MgY2F8 (C2/m) by revPBE0 => calculated energy band gap 10.5 eV
Al₂WMo (Fm3̄m, No. 225) by r2SCAN => mass density 9.211 g/cm3, average nearest-neighbor distance 2.693 Å, a-axis length 6.220 Å, mean bond length between the Al site and its 8 nearest neighbours 2.693 Å
Ba2Zn4AlGaSn2 (Amm2) by PET-OMat-S (machine-learned potential) => formation energy per atom -0.4 eV atom⁻¹
γ′-TaCo₃, (001) biaxial strain, ε = -0.75% by PBEsol => lowest q = 0 optical phonon frequency ν_opt (minus sign if imaginary) 171.8 cm⁻¹
Ta₄NbW (C2/m, No. 12), (010) biaxial strain, ε = -0.8% by r2SCAN => calculated energy band gap 0.0 eV
MnFe₃Au₂C₂ (Pm, No. 6) by r2SCAN => net magnetic moment μ 1.1 μB per atom
AgCuZnPbTe₄ (I4̄, No. 82) by PBEsol => bulk elastic modulus 48 GPa
VRuPdAu (Pmmm, No. 47) by r2SCAN (remark: doubtful; without LO-TO splitting) => highest optical phonon frequency at Γ 211 cm⁻¹
PdNiInSn (F4̄3m, No. 216) by PBEsol (remark: without LO-TO splitting) => highest optical phonon frequency at Γ 147 cm⁻¹
AgNbWAl₉ (Fmm2, No. 42) by PET-OMAD-S (machine-learned potential) => formation energy per atom -0.2 eV atom⁻¹
NiAs-type aluminium arsenide (P6₃/mmc, No. 194), ε_biax = +2.4% in the (0001) plane, all other strains zero by r2SCAN => average nearest-neighbor distance 2.668 Å, minimum first-shell distance around Al 2.668 Å, d_max from Al to its first coordination shell 2.668 Å
Ti₂Mg (I4/mmm, No. 139) by HISS (remark: without LO-TO splitting) => highest optical phonon frequency at Γ 316 cm⁻¹